Computed values

When an In atom (bonded to 5 O at 2.06 to 2.22 Å) in InGaZnO4 (amorphous) (non-defective cell, melt-quench realization 5) is calculated with HSE06 on r2SCAN geometries (remark: such values missed their lab check, which had only other elements; a learned potential made the glass; the sign means little, as η is near 1), the C_Q(¹¹⁵In) is -229 MHz.